With r2SCAN meta-GGA, we obtain for AlZn6AuBa2 (space group C2/m, monoclinic) an average volume per atom of 23.0 Å3/atom.